First-principles data

| compound | space group | functional | average volume per atom [Å³/atom] |
|---|---|---|---|
| Ba6ZnAu | I4/mmm | r2SCAN | 48.0 |
| Cr3Sn | Pm-3n | AM05 | 13.2 |